First-principles data

m-Hf0.5Zr0.5O2 (111) slab in vacuum (P21/c, 8 cation layers), cations ordered in alternating Hf and Zr planes, 4 H2O per surface, in-plane cell area 49 Å² by r²SCAN+rVV10 (remark: not checked against measurements; sensitive to the arrangement of H) => cation Bader charge averaged over cation layer 1 (layer 1 at the face with the higher vacuum level) 2.67 e, cation Bader charge averaged over cation layer 2 (layer 1 at the face with the higher vacuum level) 2.66 e, cation Bader charge averaged over cation layer 3 (layer 1 at the face with the higher vacuum level) 2.66 e, cation Bader charge averaged over cation layer 4 (layer 1 at the face with the higher vacuum level) 2.66 e, cation Bader charge averaged over cation layer 5 (layer 1 at the face with the higher vacuum level) 2.66 e, cation Bader charge averaged over cation layer 6 (layer 1 at the face with the higher vacuum level) 2.66 e
a free-standing (100) film of 6 cation layers cut from cubic (Fm-3m) HfO2, bare, held to its symmetry by r²SCAN+rVV10 (remark: not checked against measurements; keeps its phase only while its symmetry is held) => average Bader charge on the cations of cation plane 1, counting inwards from the surface (mean of the two sides) 2.55 e, average Bader charge on the cations of cation plane 2, counting inwards from the surface (mean of the two sides) 2.69 e, average Bader charge on the cations of cation plane 3, counting inwards from the surface (mean of the two sides) 2.69 e
2-cation-layer free-standing (0001) slab of hexagonal wurtzite AlN (P63mc), bare, faces named by its polarization as cut by r²SCAN+rVV10 (remark: not checked against measurements; the film left that phase as it relaxed, and what it became depends on the search) => mean cation q_Bader (cation layer 1 from the +P face) 2.41 e, mean cation q_Bader (cation layer 2 from the +P face) 2.41 e
vacuum-separated ZrO2 (101) slab containing 8 cation planes and constructed from the non-centrosymmetric orthorhombic structure (space group Pca2_1), c as the polar axis, each termination takes up 1 HCl per cell of area 37 Å², terminations named for their as-cleaved polarity by r²SCAN+rVV10 (remark: not checked against measurements; the film left that phase as it relaxed, and what it became depends on the search) => mean cation q_Bader (cation layer 1 from the +P face) 2.62 e, mean cation q_Bader (cation layer 2 from the +P face) 2.68 e, mean cation q_Bader (cation layer 3 from the +P face) 2.68 e, mean cation q_Bader (cation layer 4 from the +P face) 2.68 e, mean cation q_Bader (cation layer 5 from the +P face) 2.68 e, mean cation q_Bader (cation layer 6 from the +P face) 2.68 e
a free-standing (11-20) film of 3 cation layers cut from α (corundum, R-3c) Al2O3, indexed on a 4.8 × 4.8 × 13.0 Å cell, bare by r²SCAN+rVV10 (remark: not checked against measurements; it may have no barrier to the lower form; only metastable) => average Bader charge on the cations of cation plane 1, counting inwards from the surface (mean of the two sides) 2.50 e, average Bader charge on the cations of cation plane 2, counting inwards from the surface (mean of the two sides) 2.52 e
freestanding (001)-oriented rutile TiO2 (P42/mnm) film 5 cation layers thick, clean slab by r²SCAN+rVV10 (remark: not checked against measurements) => average Bader charge on the cations of cation plane 1, counting inwards from the surface (mean of the two sides) 2.22 e, average Bader charge on the cations of cation plane 2, counting inwards from the surface (mean of the two sides) 2.34 e, average Bader charge on the cations of cation plane 3, counting inwards from the surface (mean of the two sides) 2.31 e
a free-standing (10-10) film of 6 cation layers cut from wurtzite (P63mc) GaN, 2×1 cell, with 2 H2O taken up on each face per 33 Å² cell by r²SCAN+rVV10 (remark: not checked against measurements) => average Bader charge on the cations of cation plane 1, counting inwards from the surface (mean of the two sides) 1.68 e, average Bader charge on the cations of cation plane 2, counting inwards from the surface (mean of the two sides) 1.62 e, average Bader charge on the cations of cation plane 3, counting inwards from the surface (mean of the two sides) 1.62 e
a free-standing (01-12) film of 3 cation layers cut from α (corundum, R-3c) Ga2O3, indexed on a 5.0 × 5.0 × 13.4 Å cell, bare by r²SCAN+rVV10 (remark: not checked against measurements) => cation Bader charge averaged over cation layer 1 (layer 1 at the face with the higher vacuum level) 1.86 e, cation Bader charge averaged over cation layer 2 (layer 1 at the face with the higher vacuum level) 1.95 e, cation Bader charge averaged over cation layer 3 (layer 1 at the face with the higher vacuum level) 1.92 e
freestanding (101)-oriented rutile GeO2 (P42/mnm) film 4 cation layers thick, clean slab by r²SCAN+rVV10 (remark: not checked against measurements) => average Bader charge on the cations of cation plane 1, counting inwards from the surface (mean of the two sides) 2.45 e, average Bader charge on the cations of cation plane 2, counting inwards from the surface (mean of the two sides) 2.58 e